Simulation summary

Crystal & Symmetry & Functional & Result \\
\hline
Sr$_2$Mn$_2$O$_4$Se & No. 62 & HSE06 & ε$_∞$ 4.39; n 2.09; Δn 0.211; below-gap reflectance 0.125; electronic polarizability 19.4 Å³ per formula unit \\
TlCu(SO$_4$)(OH) & No. 11 & HSE06 & ε$_∞$ 3.30; n 1.82; Δn 0.089; below-gap reflectance 0.084; electronic polarizability 11.7 Å³ per formula unit \\
Ca$_2$CrNbO$_6$ & No. 87 & HSE06 & ε$_∞$ 4.68; n 2.16; Δn 0.026; below-gap reflectance 0.135; electronic polarizability 15.2 Å³ per formula unit \\
CsSCN & No. 62 & r2SCAN and r2SCAN+rVV10 & ε$_∞$ 2.79; ε$_0$ − ε$_∞$ 2.25; n 1.67; Δn 0.154; below-gap reflectance 0.063; electronic polarizability 9.09 Å³ per formula unit \\
Ag$_2$HgSiSeS$_3$ & No. 8 & HSE06 & ε$_∞$ 6.44; n 2.54; Δn 0.139; below-gap reflectance 0.189; electronic polarizability 28.5 Å³ per formula unit \\
Ba$_2$VO$_4$ & No. 139 & HSE06 & ε$_∞$ 4.49; n 2.12; Δn 0.017; below-gap reflectance 0.129; electronic polarizability 13.6 Å³ per formula unit \\
Co$_2$(TeO$_3$)Cl$_2$ & No. 11 & HSE06 & ε$_∞$ 3.99; n 2.00; Δn 0.182; below-gap reflectance 0.111; electronic polarizability 15.7 Å³ per formula unit \\
beta-Y(BH$_4$)$_3$ & - & r²SCAN & ε$_∞$ 2.69; ε$_0$ − ε$_∞$ 2.36; n 1.64; Δn 0.000; below-gap reflectance 0.059; electronic polarizability 14.3 Å³ per formula unit \\